Computed values

Within GGA-PBEsol, the neutral Sn self-interstitial (Sn_i) in Sn2SO3 (space group R-3m, rhombohedral) (24-atom cell, chemical potentials of the pure elements) is found to have a defect formation energy of 1.24 eV.
Neutral antisite P on the Ga sublattice (P_Ga) in GaP (phosphorus-rich, 32 atoms/cell) was studied in MACE-MPA-0+D3(BJ) (machine-learned potential), where its defect formation energy equals 1.41 eV.
Neutral antisite Ta on the Nb sublattice (Ta_Nb) in ordered Ta0.5Nb0.5N (space group P-6m2, hexagonal) (36-atom cell, chemical potentials of the pure elements) was studied in GGA-PBEsol, where its defect formation energy equals -0.01 eV.
Within PET-OMAD-S (machine-learned potential), a neutral Se vacancy (V_Se) in a sheet of NbSe2 (niobium-rich, 36 atoms/cell) is found to have a defect formation energy of 1.23 eV.
A neutral W vacancy in Ta2WC3 (space group P21/m) (24-atom cell, from the pure elements) was studied in GGA-PBEsol (remark: doubtful), where its defect formation energy equals 1.68 eV.
Within GGA-PBEsol, neutral antisite Mo on the Zr sublattice (Mo_Zr) in ZrMoN2 (space group P-6m2, hexagonal) (32-atom cell, chemical potentials of the pure elements) is found to have a defect formation energy of 3.00 eV.
A neutral Co-on-Ni antisite in Co2NiSi6 (space group P-3m1) (36-atom cell, from the pure elements) was studied in PET-OMat-S (machine-learned potential), where its defect formation energy equals -0.19 eV.
Within SevenNet-l3i5 (machine-learned potential), neutral antisite Hf on the Ge sublattice (Hf_Ge) (site 1 of 2) in HfZrGe2O8 (space group C2, monoclinic) (24-atom cell, chemical potentials of the pure elements) is found to have a defect formation energy of -5.11 eV.
A neutral Ge vacancy (V_Ge) (site 2 of 5) in ordered GeS0.2Te0.8 (space group Cm, monoclinic) (30-atom cell, chemical potentials of the pure elements) was studied in GGA-PBE, where its defect formation energy equals 0.43 eV.
Neutral antisite Si on the Ir sublattice (Si_Ir) in IrPtSi2 (space group P2_1/m, monoclinic) (32-atom cell, chemical potentials of the pure elements) was studied in PW91 (remark: doubtful: it includes the strain energy of another functional's geometry), where its defect formation energy equals 2.99 eV.
A neutral P-on-Ga antisite (site 1 of 4) in Ga4AsPSb2 (space group Pm) (32-atom cell, from the pure elements) was studied in r2SCAN meta-GGA, where its defect formation energy equals 2.26 eV.
Within DFT-LDA, a neutral O vacancy (3-fold site) in InCu7O4 (space group C2/m) (24-atom cell, from the pure elements) (remark: doubtful: it includes the strain energy of another functional's geometry) is found to have a defect formation energy of 3.15 eV.
Within r2SCAN meta-GGA, a neutral Ge vacancy (V_Ge) in ordered Si0.5Ge0.5 (space group C2/c, monoclinic) (germanium-rich, 32 atoms/cell) is found to have a defect formation energy of 1.92 eV.
A neutral Cl-on-Br antisite in Li4Cl3Br (space group R-3m) (32-atom cell, from the pure elements) was studied in GGA-PBE, where its defect formation energy equals -0.50 eV.
Neutral antisite Pt on the Ge sublattice (Pt_Ge) in TiPtGe (space group R3m, rhombohedral) (24-atom supercell at -0.5% equibiaxial strain parallel to (111), pure elements as reservoirs) was studied in GGA-PBEsol, where its defect formation energy equals 2.42 eV.
Within MACE-MPA-0 (machine-learned potential), a neutral O vacancy (V_O) (site 2 of 4) in Mg4CdZnO6 (space group P2/m, monoclinic) (24-atom cell, chemical potentials of the pure elements) is found to have a defect formation energy of 4.66 eV.
Within r2SCAN+rVV10, a neutral Nb vacancy (V_Nb) (next to 2 C and 2 O) in Nb2CO2Se (space group P2_1, monoclinic) (24-atom cell, chemical potentials of the pure elements) (remark: doubtful: it includes the strain energy of another functional's geometry) is found to have a defect formation energy of 4.12 eV.
Within GGA-PBEsol, a neutral W-on-Nb antisite in NbW2Mo2C5 (space group P3m1) (40-atom cell, from the pure elements) is found to have a defect formation energy of -0.01 eV.
Within MACE-MPA-0 (machine-learned potential), a neutral O interstitial (O_i) in TiTaC2 (space group R-3m, rhombohedral) (28-atom cell, chemical potentials of the pure elements) is found to have a defect formation energy of 2.09 eV.
Within PBE+D3, a neutral In vacancy (V_In) (site 4 of 4) in In2GaAs2Sb (space group P3m1, trigonal) (36-atom cell, chemical potentials of the pure elements) (remark: doubtful: it includes the strain energy of another functional's geometry) is found to have a defect formation energy of 0.96 eV.
Within GGA-PBE, a neutral Ga vacancy (V_Ga) (6-fold site) in GaAlO3 (space group Cm, monoclinic) (30-atom cell, chemical potentials of the pure elements) is found to have a defect formation energy of 8.97 eV.
A neutral In vacancy (V_In) in ordered Sc0.5In0.5N (space group R-3m, rhombohedral) (28-atom cell, chemical potentials of the pure elements) was studied in SevenNet-l3i5 (machine-learned potential), where its defect formation energy equals 1.86 eV.
A neutral S-on-Mo antisite (next to 6 Se) in MoSSe (space group P-6m2) (24-atom cell, from the pure elements) was studied in PET-OMat-S+D3(BJ) (machine-learned potential), where its defect formation energy equals 4.52 eV.
Within vdW-DF2, a neutral O vacancy (site 6 of 10) in In4AsPO10 (space group P1) (32-atom cell, from the pure elements) (remark: doubtful: it includes the strain energy of another functional's geometry) is found to have a defect formation energy of 3.81 eV.